otherwise H-covered 4H-SiC(0001), reaction Si2H6(g) → SiH3* + SiH3* (dissociative adsorption) at two neighbouring top atoms (bare Si and bare Si), 0.98 nm² cell / RPBE//r2SCAN+rVV10 (remark: not checked against measurements; its electronic state is in doubt) / reaction energy (from the separated reactants to the product): -1.76 eV
reaction BH₃* → BH₂* + H* on Ir(111) precovered with 1.9 hfac per nm², 1.61 nm² cell, hfac: hexafluoroacetylacetonate / rev-vdW-DF2 (remark: not checked against measurements) / reaction energy (each species adsorbed separately): 0.05 eV